Simulation summary

formula; symmetry; case; functional; remark; result
Ba3CaMg; Cmcm; neutral Ca-on-Ba antisite (4-fold site), 30-atom cell; r2SCAN meta-GGA; -; "average outward breathing displacement of the defect's nearest neighbours -0.348 Å; greatest distance moved by any host atom 0.454 Å"
NaCrSe2; R3m, no. 160; (11-20) facet, thickness t = 9.3 Å; r²SCAN+rVV10; -; ionization potential (IP) 4.5 eV
Ir2AuZn3; P4/mmm, no. 123; (101) facet, thickness t = 11.6 Å; PET-OMat-S (machine-learned potential); -; specific surface energy 1.6 J m⁻²
NaCaCoH6; F-43m, no. 216; (110) facet, thickness t = 9.8 Å; DFT (PBEsol); -; specific surface energy 0.6 J m⁻²
InSbGeTe4; R3m, no. 160; 2D form, number of layers: 2; HSE06 hybrid DFT; doubtful; ionization potential (IP) 5.6 eV
RhPoBr; C2/m; sheet, 1 layer; rVV10; -; E_form -0.3 eV per atom
BaAg2SiS2Te2; C2; (100) surface, 14.2 Å film; HSE12s; doubtful: it includes the strain energy of another functional's geometry; specific surface energy 0.2 J m⁻²
Ta2Si; I4/mcm, no. 140; point defect Au_Si, sublattice concentration 1/8; LAK; -; average DOS within approximately ±0.4 eV of the Fermi level 0.519 states/eV per atom
Y2RuAgC; P4/mmm, no. 123; point defect Ta_Y, sublattice concentration 1/12; r2SCAN meta-GGA; -; "a-axis length 4.933 Å; c 3.871 Å; average bond length at the dopant site (2 nearest neighbors) 2.270 Å; ΔV_atom/V_atom -2.245 %"
CuAsTe3; P2_1, no. 4; point defect S_As, sublattice concentration 1/8; r2SCAN meta-GGA; -; ΔE_sub 0.3 eV
La3Pd4Zn4; C2/m, no. 12; point defect Pt_Pd (next to 3 La and 6 Zn), sublattice concentration 1/12; HSE06 hybrid DFT; -; average DOS within approximately ±0.4 eV of the Fermi level 0.448 states/eV per atom
ZrCrAlC; P-6m2, no. 187; (11-20) facet, thickness t = 6.1 Å; DFT (PBEsol); -; "average DOS within approximately ±0.2 eV of the Fermi level 0.630 states/eV per atom; spin polarisation in the vicinity of the Fermi level 8.05 %; highest spin moment of any atom 1.448 μB"
TaNi2Al3; P4/mmm; (110) surface, 4.0 Å film; HSE06 hybrid DFT; -; calculated bandgap 0.0 eV
SnAsSe3; P63mc; -; r²SCAN+D3(BJ); -; "a-axis length 3.853 Å; c 19.00 Å; theoretical density 5.855 g cm⁻³; mean NN distance 2.703 Å; avg. interlayer spacing 9.499 Å"
BaPdCuGa2; P4/nmm, no. 129; -; PET-OMat-S (machine-learned potential); -; softest optical mode frequency at q = 0 (negative if unstable) 54.21 1/cm
Pd4AuCu; P4/mmm, no. 123; (101) facet, thickness t = 10.7 Å; r2SCAN meta-GGA; -; "mean NN distance 2.643 Å; film thickness (nucleus to nucleus) 9.703 Å; minimum interatomic distance 2.528 Å"
Sr4ZnIn3; P4/mmm; -; r²SCAN+D4; -; average DOS within approximately ±0.2 eV of the Fermi level 0.628 states/eV per atom
MgTe; P42/mnm; neutral Te vacancy, 32-atom cell, Mg-rich; r2SCAN meta-GGA; -; formation enthalpy 2.0 eV
B4PN3; Imm2, no. 44; -; r²SCAN+rVV10; -; "theoretical density 2.237 g cm⁻³; mean NN distance 1.504 Å; a-axis length 5.383 Å; cell length b 6.906 Å; c 4.642 Å; average distance from N to its 3 nearest neighbors 1.484 Å"
Au4InP10; R3m, no. 160; point defect V_Au^0 (3-fold site), 30-atom simulation cell, with respect to the elemental phases; DFT (PBEsol); -; formation enthalpy 1.7 eV
PdNi4; -; (110) film, about 9 Å thick ({100} on the underlying cubic axes), with Au for the outermost Pd; HSE06 hybrid DFT; -; calculated bandgap 0.0 eV
CdSnSiO5; C2/c, no. 15; point defect V_Cd^0, 48-site supercell; DD-RSH-CAM; doubtful; calculated largest gap near EF 3.699 eV
Mg4AgCu; I422, no. 97; (100) facet, thickness t = 16.2 Å; DFT-LDA; doubtful: it includes the strain energy of another functional's geometry; specific surface energy 1.1 J m⁻²
Sr2Zn3Ga4Si; P-4m2, no. 115; point defect V_Ga^0 (site 1 of 3), 30-atom simulation cell, with respect to the elemental phases; r²SCAN+rVV10; -; formation enthalpy 1.3 eV
Mn2CoPd2Ni3; Pmm2, no. 25; -; DFT (PBEsol); -; "average DOS within approximately ±0.4 eV of the Fermi level 1.186 states/eV per atom; spin polarisation in the vicinity of the Fermi level 7.94 %; highest spin moment of any atom 3.386 μB"
TlNi3O6; C2/m, no. 12; (010) facet, thickness t = 16.9 Å; r²SCAN+rVV10; -; ionization potential (IP) 5.8 eV
ZrTiGe4O12; C2, no. 5; point defect Ti_i^0, 36-atom simulation cell, with respect to the elemental phases; SevenNet-0 (machine-learned potential); -; formation enthalpy -2.4 eV
Mn2FePdNi2; P4mm, no. 99; -; r2SCAN meta-GGA; -; net magnetization 2.1 μB per atom
Y3Rh8Ga; Cm; -; DFT (PBEsol); -; average DOS within approximately ±0.4 eV of the Fermi level 0.929 states/eV per atom
PdNiGe; P4/nmm, no. 129; point defect Al_Pd, sublattice concentration 1/8; r2SCAN meta-GGA; -; "a-axis length 3.680 Å; c 6.073 Å; average bond length at the dopant site (13 nearest neighbors) 2.862 Å; ΔV_atom/V_atom 1.575 %"
YbSb2O4Cl; P4/mmm; -; DFT (PBEsol); -; volume per atom 15 Å^3/atom
Ag4CdGe2S7; Cc, no. 9; point defect Br_S (site 6 of 7), sublattice concentration 1/14; r²SCAN+rVV10; -; "M_tot per cell 1 μB; highest spin moment of any atom 0.207 μB"